Calculated properties

Formula	System	Theory	Remark	Adsorption energy (negative if bound) [eV]
NH₃ on α-cristobalite SiO₂ (101) with 4.9 Cl per square nanometre	coverage 0.61 per nm², intact	ωB97M-V//r²SCAN+rVV10	not checked against measurements	-0.30